Simulation summary

r²SCAN+rVV10 shifted to the HSE06 gap gives GaTeS$_3$ (P2$_1$/c) a direct absorption coefficient at 589 nm of 16 per μm.